Simulation summary

Formula & Case & Method & WBI(Sc–N_leaving) & IAO partial charge of the central Sc [e] & IAO charge q(N) of the leaving atom [e] \\
\hline
the second transition state in the aqueous cleavage of the Sc-N bond of Sc(OH)F(H2O)-NHSc(OH)2(H2O) (a cluster model of ScN) by F⁻ & 3 further explicit waters, etchant at 1 mol/L, a path on which the metal first binds the new group; at this point: Sc-N breaks and H transfer & ωB97M-V/SMD//B3LYP-D4 & 0.14 & 1.40 & -1.01 \\
the intermediate in the aqueous cleavage of the Sc-N bond of Sc(OH)F(H2O)-NHSc(OH)2(H2O) (a cluster model of ScN) by HF with H3O⁺ & 3 further explicit waters, etchant at 1 mol/L, its parts already together, a path on which the metal first binds the new group; at this point: with the bond whole and a new group other than water on the metal & ωB97M-V/SMD//B3LYP-D4 & 0.48 & 1.43 & -0.99 \\